Ag2RaSiS4 (I222), +1.2% shear strain between [010] and [001]
functional: HSE06
mean distance to the nearest neighbour: 2.374 Å
shortest distance from Ag to its first shell of neighbours: 2.527 Å
longest distance from Ag to its first shell of neighbours: 2.528 Å

Au8In2SnPbSb4 (Cmmm), +4.5% shear strain between [100] and [010]
functional: r²SCAN
mean distance to the nearest neighbour: 2.825 Å
shortest distance from In to its first shell of neighbours: 2.779 Å
longest distance from In to its first shell of neighbours: 2.869 Å

InSc2S (R-3m), +3% uniaxial strain along [1-100], other dimensions held
functional: r²SCAN
mean distance to the nearest neighbour: 2.691 Å
shortest distance from S to its first shell of neighbours: 2.556 Å
longest distance from S to its first shell of neighbours: 2.587 Å

CuSrSF (P4/nmm), -3.6% uniaxial strain along [001], other dimensions held
functional: HSE06
mean distance to the nearest neighbour: 2.424 Å
shortest distance from Cu to its first shell of neighbours: 2.407 Å
longest distance from Cu to its first shell of neighbours: 2.407 Å